Ta2CSe2 in P-3m1, #164 by DFT-r2SCAN → solar absorptivity of a planar surface 52 %, plasmonic figure of merit −ε′/ε″ at 633 nm 0.00, optical reflectivity at a wavelength of 633 nm 44 %, luminous transmittance in daylight (10 nm film) 49 %